Computed values

* Zn8AgSe9 (space group R3m), far pair: LDA (remark: doubtful: it includes the strain energy of another functional's geometry) defect–defect interaction energy (negative if attractive) -0.104 eV
* triclinic Rb4Sn2Te9I (space group P1, triclinic), well-separated dopants: HSE06 (remark: doubtful: it includes the strain energy of another functional's geometry) defect–defect interaction energy (negative if attractive) -0.620 eV